DFT results

rhombohedral InAlS3 (R3c, No. 161), neutral H in an interstitial position, 30-atom supercell; r²SCAN; largest displacement magnitude among host-lattice atoms 0.224 Å
tetragonal HfTiO4 (P-421m, No. 113), neutral O self-interstitial, 24-atom supercell; PBE; largest displacement magnitude among host-lattice atoms 0.943 Å